Computed values

r2SCAN+D3(BJ)-ATM predicts that CsRb2VO4 in I-42m (at 2.5 GPa) has a lowest zone-centre optic mode frequency (negative when imaginary) of 39.83 1/cm, a mean clamped-ion dielectric constant of 2.893, a long-wavelength index of refraction (isotropic average) of 1.701 and a Δn (n_e − n_o) of 0.003.
r²SCAN predicts that InGa2BP4 in R3m (on the lattice of InGa2BAs4) has a lowest zone-centre optic mode frequency (negative when imaginary) of 57.15 1/cm.